DFT (r2SCAN) run on Pb3CdTe4 (No. 47), +2% isotropic strain within the (001) plane finished: lattice constant a = 4.618 Å, lattice constant b = 6.605 Å, lattice constant c = 8.942 Å, density = 7.576 g/cm³, mean distance to the nearest neighbour = 3.178 Å, shortest distance from Cd to its first shell of neighbours = 3.104 Å
DFT (r2SCAN) run on Mn2CoSn3 (No. 65) finished: lattice constant a = 5.530 Å, lattice constant b = 9.247 Å, lattice constant c = 4.537 Å, density = 7.514 g/cm³, mean distance to the nearest neighbour = 2.708 Å
DFT (r2SCAN) run on Ga2AlBP4 (No. 38), uniaxially strained by -4.5% along [010] finished: lattice constant a = 3.708 Å, lattice constant b = 7.106 Å, lattice constant c = 10.71 Å, density = 3.545 g/cm³, mean distance to the nearest neighbour = 2.158 Å, shortest distance from Ga to its first shell of neighbours = 2.256 Å
HSE06+D3 run on NaAlP2Se6 (C2) finished: lattice constant a = 6.402 Å, lattice constant b = 11.10 Å, lattice constant c = 7.217 Å, density = 3.951 g/cm³, mean distance to the nearest neighbour = 2.310 Å, β of the conventional cell = 106.2 °
hybrid DFT (HSE06) run on InAl5AsSb5 (No. 156), at 1.5 GPa finished: lattice constant a = 4.320 Å, lattice constant c = 21.12 Å, density = 4.541 g/cm³, mean distance to the nearest neighbour = 2.611 Å, shortest distance from Al to its first shell of neighbours = 2.439 Å, longest distance from Al to its first shell of neighbours = 2.649 Å
DFT (r2SCAN) run on InGa4AlSb6 (No. 156), uniaxially strained by -1.5% along [11-20] finished: lattice constant a = 4.390 Å, lattice constant c = 21.59 Å, density = 5.359 g/cm³, mean distance to the nearest neighbour = 2.665 Å, shortest distance from Sb to its first shell of neighbours = 2.645 Å, longest distance from Sb to its first shell of neighbours = 2.823 Å
DFT (r2SCAN) run on ZrAuGe2 (P4/mmm) finished: lattice constant a = 4.339 Å, lattice constant c = 3.793 Å, density = 10.08 g/cm³, mean distance to the nearest neighbour = 2.882 Å
DFT (r2SCAN) run on InGaP2 (P3m1), -1.5% uniaxial strain along [1-100] finished: lattice constant a = 3.961 Å, lattice constant c = 6.634 Å, density = 4.496 g/cm³, mean distance to the nearest neighbour = 2.404 Å, shortest distance from Ga to its first shell of neighbours = 2.360 Å, longest distance from Ga to its first shell of neighbours = 2.423 Å
DFT (r2SCAN) run on BaPt2Au4 (No. 139) finished: lattice constant a = 7.080 Å, lattice constant c = 5.536 Å, density = 15.74 g/cm³, mean distance to the nearest neighbour = 2.816 Å
DFT (r2SCAN) run on InGa2BAs4 (No. 160), -0.8% isotropic strain within the (0001) plane finished: lattice constant a = 3.908 Å, lattice constant c = 39.22 Å, density = 5.423 g/cm³, mean distance to the nearest neighbour = 2.332 Å, shortest distance from In to its first shell of neighbours = 2.532 Å, longest distance from In to its first shell of neighbours = 2.609 Å
hybrid DFT (HSE06) run on SrIn2P2 (No. 166) finished: lattice constant a = 4.121 Å, lattice constant c = 26.86 Å, density = 4.782 g/cm³, mean distance to the nearest neighbour = 2.722 Å
DFT (r2SCAN) run on IrO2 (No. 136) finished: lattice constant a = 4.487 Å, lattice constant c = 3.162 Å, density = 11.70 g/cm³, mean distance to the nearest neighbour = 1.958 Å, shortest distance from Ir to its first shell of neighbours = 1.958 Å, longest distance from Ir to its first shell of neighbours = 1.994 Å [measured: a = 4.499, c = 3.155 Å (rutile), density 11.7 g/cm³ (tetragonal, 298 K)]